[r2SCAN with semicore states] amorphous In-Ga-O with In:Ga = 1:5, Ga atom (bonded to 4 O at 1.80 to 1.87 Å), no defects, quench #3 (remark: such values missed their lab check; a learned potential made the glass): gallium-71 quadrupolar coupling C_Q = -25.2 MHz
[DFT (r2SCAN)] amorphous 1:4:1 indium-gallium-zinc oxide, Ga atom (bonded to 4 O; 2.90 Å from the defect) at an O vacancy holding one H (charge -1; as H on metal; the missing O was bonded to 1 In, 1 Ga and 1 Zn; nearest metals Ga at 1.7 Å, In at 2.0 Å, Zn at 2.2 Å, Ga at 3.2 Å and Ga at 3.7 Å) (remark: such values missed their lab check; a learned potential made the glass; metals trap two of the electrons, and in HSE06 such forms are almost never as stable as charge +1): gallium-71 quadrupolar coupling C_Q = 16.8 MHz, asymmetry η_Q of the quadrupole coupling tensor = 0.04
[HSE06 on r2SCAN geometries] amorphous 2:3:1 indium-gallium-zinc oxide, Ga atom (neighbours O at 1.85, 1.86, 1.93 and 1.94 Å; H at 1.87 Å; nearest metal Zn at 2.86 Å; 1.87 Å from the defect) at interstitial H (charge -1; as H on metal; nearest metals Ga at 1.9 Å, In at 1.9 Å, Ga at 3.0 Å, Ga at 3.2 Å and Ga at 3.3 Å) (remark: such values missed their lab check; a learned potential made the glass; usually not the lowest form at this charge): gallium-71 quadrupolar coupling C_Q = -22.6 MHz, asymmetry η_Q of the quadrupole coupling tensor = 0.65
[HSE06 on r2SCAN geometries] amorphous In-Ga-Zn oxide (In:Ga:Zn = 2:1:3), Ga atom (bonded to 5 O; 2.70 Å from the defect) at an O vacancy (charge 0; the missing O was bonded to 3 In; nearest metals In at 1.9 Å, In at 2.0 Å, In at 2.6 Å, Ga at 2.7 Å and Ga at 3.2 Å) (remark: such values missed their lab check; a learned potential made the glass): gallium-71 quadrupolar coupling C_Q = 19.4 MHz
[HSE06 on r2SCAN geometries] amorphous Ga-Zn-O with Ga:Zn = 2:1, Ga atom (bonded to 4 O; 3.64 Å from the defect) at interstitial H (charge -1; as a hydroxyl; nearest metals Ga at 2.4 Å, Zn at 2.5 Å, Zn at 3.1 Å, Ga at 3.1 Å and Zn at 3.2 Å) (remark: such values missed their lab check; a learned potential made the glass; it may ionize in a larger cell; metals trap two of the electrons): gallium-71 quadrupolar coupling C_Q = -17.7 MHz
[LAK on r2SCAN geometries] amorphous Ga-Zn-O with Ga:Zn = 1:1, Ga atom (bonded to 4 O; to 5 O without the defect; 2.31 Å from the defect) at an O vacancy with one H 2.2 Å away (charge -1; as H on metal; the missing O was bonded to 1 Ga and 3 Zn; the metals nearest to the vacant site are Zn at 1.5 Å, Zn at 1.9 Å, Zn at 2.1 Å, Ga at 2.3 Å and Ga at 3.4 Å) (remark: such values missed their lab check; a learned potential made the glass; the structure isn't a minimum in HSE06; metals trap two of the electrons): gallium-71 quadrupolar coupling C_Q = 29.9 MHz
[LAK on r2SCAN geometries] amorphous In-Ga-O with In:Ga = 1:2, Ga atom (bonded to 5 O at 1.86 to 1.96 Å), no defects, quench #8 (remark: such values missed their lab check; a learned potential made the glass): gallium-71 quadrupolar coupling C_Q = 16.8 MHz
[LAK on r2SCAN geometries] amorphous In-Ga-Zn oxide (In:Ga:Zn = 1:2:1), Ga atom (bonded to 4 O; 3.85 Å from the defect) at an O vacancy with two H 2.2 and 4.7 Å away (charge +2; as one H on metal and a hydroxyl; the missing O was bonded to 2 In, 1 Ga and 1 Zn; the metals nearest to the vacant site are Zn at 2.0 Å, Ga at 2.1 Å, In at 2.5 Å, In at 2.9 Å and Ga at 3.2 Å) (remark: such values missed their lab check; a learned potential made the glass; the sign means little, as η is near 1): gallium-71 quadrupolar coupling C_Q = 17.6 MHz